DFT results

crystal, system, theory, remark, initial-state In 1s binding-energy shift (relative to its element's mean in the defect-free film) [eV], initial-state In 1s binding-energy shift (relative to the same atom without the defect) [eV]
a-InGaZnO4 at a low density of 5.53 g/cm³, "In atom (with a share of the trapped electrons; neighbours O at 2.12, 2.18, 2.25 and 2.41 Å; nearest metal In at 2.84 Å; 1.97 Å from the defect) at an O vacancy holding one H (charge -1; as H on metal; the missing O was bonded to 4 In; nearest metals In at 1.9 Å, In at 2.0 Å, In at 2.5 Å, In at 2.7 Å and Ga at 3.6 Å)", DFT (r2SCAN), "not checked against measurements; a learned potential made the glass; metals trap two of the electrons, and in HSE06 such forms are almost never as stable as charge +1; includes a lasting rearrangement of the glass; without the cell's charged background, about 0.2 eV higher per unit of positive charge; with the core hole its sign may differ", 0.18, -0.04